Computed values

OsS4W3 (P-1) / HISS / volume: 16.0 Å³ per atom
FeMoPt14 (P4/mmm) / DFT-r2SCAN / density of states within about 0.4 eV of the Fermi level: 0.968 states/eV per atom / spin polarisation near the Fermi level: -0.23 % / largest spin moment on one atom: 3.603 μB
(10-10) Br3FrRb2 surface (P-3m1), 8.6 Å slab / DFT-HSE06 / theoretical smallest direct gap: 3.966 eV
Ba3Ga4Ru4 (I-43m) / DFT-r2SCAN / formation energy: -0.27 eV per atom
Cu2Fe4NiPt5 (I4/mmm) / GAM / density of states within about 0.4 eV of the Fermi level: 0.677 states/eV per atom / spin polarisation near the Fermi level: -50.54 % / largest spin moment on one atom: 3.073 μB
(110) CaGa2Ni surface (Cmcm), 11.2 Å slab / vdW-DF (remark: doubtful: it includes the strain energy of another functional's geometry) / surface energy: 1.09 J/m²
Fe5Al3 (Cmmm) / DFT-PBEsol / theoretical band gap: 0.00 eV
Fe2Co3, (0001) film, about 10 Å thick ({111} on the underlying cubic axes), with Mn for the outermost Fe / DFT (LDA) / theoretical band gap: 0.00 eV